Computed values

r2SCAN meta-GGA run on W5Mn3 (P4/mmm) finished: formation energy = 0.25 eV per atom